First-principles data

At the DFT-LDA level, NaRh3B in P6/mmm, no. 191 (remark: doubtful) shows a N(E) within ~0.2 eV of EF of 1.015 states/eV per atom.
At the rSCAN level, LaRhNiGa2 in I-4m2, no. 119 shows a N(E) within ~0.2 eV of EF of 0.677 states/eV per atom.